Calculated properties

α-cristobalite SiO2(101) with 4.9 single silanols per nm², etch step (*CH2)2(*O)SiF + HF(g) → (*CH2)2SiF2 + *OH (HF breaking the Si-O back bond; CH2 in place of two of the site's O neighbours), 1.63 nm² cell | transition-state theory on HSE06-D3(BJ)//r2SCAN+rVV10 (remark: r2SCAN+rVV10 missed its lab check on barriers) | log10 of the rate of crossing the barrier in s⁻¹ (from the gas at 1 Torr, per free site, 25 °C) -18.8 | log10 of the rate of crossing the barrier in s⁻¹ (from the gas at 1 Torr, per free site, 250 °C) -9.7 | log10 of the rate of crossing the barrier in s⁻¹ (from the gas at 1 Torr, per free site, 600 °C) -4.9 | log10 of the rate constant of crossing the barrier in s⁻¹ (from the adsorbed state, 25 °C) -18.7 | log10 of the rate constant of crossing the barrier in s⁻¹ (from the adsorbed state, 250 °C) -5.4 | log10 of the rate constant of crossing the barrier in s⁻¹ (from the adsorbed state, 600 °C) 1.6
clean Si(001)-2×1, with its top three layers of Ge, reaction SiH3CH3(g) → SiH2CH3* + H* (dissociative adsorption) at the two atoms of one dimer (bare Ge and bare Ge), 2.36 nm² cell | transition-state theory on rev-vdW-DF2//r2SCAN+rVV10 (remark: r2SCAN+rVV10 missed its lab check on barriers) | log10 of the rate of crossing the barrier in s⁻¹ (from the gas at 1 Torr, per free site, 400 °C) -0.1 | log10 of the rate of crossing the barrier in s⁻¹ (from the gas at 1 Torr, per free site, 600 °C) 0.6 | log10 of the rate of crossing the barrier in s⁻¹ (from the gas at 1 Torr, per free site, 800 °C) 1.0 | log10 of the rate of crossing the barrier in s⁻¹ (from the gas at 1 Torr, per free site, 1000 °C) 1.4 | log10 of the rate constant of crossing the barrier in s⁻¹ (from the adsorbed state, 400 °C) 7.7 | log10 of the rate constant of crossing the barrier in s⁻¹ (from the adsorbed state, 600 °C) 8.8
Si(100)-(2×1), with one H on each dimer atom, etch step H2O2(g) → H2O (near the surface, with no covalent bond to it) + O (on the site's own Si and its neighbour Si), with the surface's Si-Si parted (the first reaction of H2O2 near the Si-O back bond of (*O)(*Si)(*SiH)SiH; O inserted in one of its back bonds), 1.18 nm² cell | transition-state theory on HSE06-D3(BJ)//r2SCAN+rVV10 with a ωB97M-V cluster correction (remark: r2SCAN+rVV10 missed its lab check on barriers; another bond may react more easily) | log10 of the rate of crossing the barrier in s⁻¹ (from the gas at 1 Torr, per free site, 25 °C) -11.9 | log10 of the rate of crossing the barrier in s⁻¹ (from the gas at 1 Torr, per free site, 250 °C) -5.8 | log10 of the rate of crossing the barrier in s⁻¹ (from the gas at 1 Torr, per free site, 600 °C) -2.3 | log10 of the rate constant of crossing the barrier in s⁻¹ (from the adsorbed state, 25 °C) -6.5 | log10 of the rate constant of crossing the barrier in s⁻¹ (from the adsorbed state, 250 °C) 1.6 | log10 of the rate constant of crossing the barrier in s⁻¹ (from the adsorbed state, 600 °C) 6.0
p(2×2) asymmetric-dimer reconstruction of bare Ge(100), etch step CH3F(g) → CH3 (on 1 Ge) + F (on 1 Ge) (CH3F breaking its C-F bond), 1.28 nm² surface cell | transition-state theory on RPBE//r2SCAN+rVV10 (remark: not checked against measurements) | log10 of the rate of crossing the barrier in s⁻¹ (from the gas at 1 Torr, per free site, 25 °C) -10.8 | log10 of the rate of crossing the barrier in s⁻¹ (from the gas at 1 Torr, per free site, 250 °C) -5.3 | log10 of the rate of crossing the barrier in s⁻¹ (from the gas at 1 Torr, per free site, 600 °C) -2.2